Simulation summary

## FeSbO3 in Pnma
r²SCAN+U results
largest atomic magnetic moment: 3.95 μB
magnetization: 0.00 T
energy by which FM order is favored over the best competing order: -140 meV per magnetic atom

## tetragonal PdAg4Au4 in I4/mmm
r2SCAN results
E_f: -0.09 eV atom⁻¹